Computed values

r2SCAN meta-GGA gives KNa2POS3 in Cm, #8 a cell parameter a of 7.746 angstrom, a b of 9.555 angstrom, a cell parameter along the c axis of 5.749 angstrom, a crystallographic density Dx of 2.156 g/cm3, an average nearest-neighbour interatomic distance of 2.100 angstrom and an angle between the a and c axes of the conventional cell of 124.3 deg.